With r²SCAN, we obtain for lanthanum magnesium phosphide (La6Mg23P) [Fm-3m, #225] a Tc with μ* = 0.10 of 1.4 K and a Tc with μ* = 0.16 of 0.40 K.